Calculated properties

Q: What does r2SCAN+rVV10 give for a random mixed crystal of Ir0.238Pt0.762S2 (P-3m1, trigonal)?
A: The E_form is -0.43 eV/atom.